First-principles data

When copper(II) metasilicate (space group Pmma, orthorhombic) (+3% uniaxial strain along [010], other dimensions held) is calculated with rMS-RPBEl (remark: not the ground state), the maximum local spin moment is 0.696 μ_B.
When MoKCs₂Cl₆ (space group Fm3̄m, cubic) is calculated with DD-r²SCANH, the maximum local spin moment is 2.351 μ_B.
When SnVS₂Se₂ (space group P3̄m1, trigonal) is calculated with HSEsol, the maximum local spin moment is 1.414 μ_B.
We ran r²SCAN+rVV10 on NiInF₆ (space group R3̄, rhombohedral) (+3% uniaxial strain along [0001]) and found that its maximum local spin moment is 2.248 μ_B.